DFT results

NP3Pt2 (space group No. 4) | MS-PBEl | energy relative to the composition-weighted average of PtN2 and PtP2 in their Pa-3 forms: 71.32 meV/atom
N5P3Pt4 (space group No. 146) | rSCAN (remark: doubtful: it includes the strain energy of another functional's geometry) | energy relative to the composition-weighted average of PtN2 and PtP2 in their Pa-3 forms: -15.75 meV/atom